Simulation summary

We ran AM05 on Hf8TeSeS2 [Imm2] (remark: doubtful: it includes the strain energy of another functional's geometry) and found that its formation energy referenced to the P-6m2 phases of Hf4SeS and Hf4TeS is 13.74 meV atom⁻¹.